r2SCAN+rVV10 run on rhombohedral Sn2AsBr (No. 166) finished: net spin moment = 0.00 μ_B/atom
r2SCAN+rVV10 run on hexagonal Zr8Zn (No. 189) finished: computed E_gap = 0.00 eV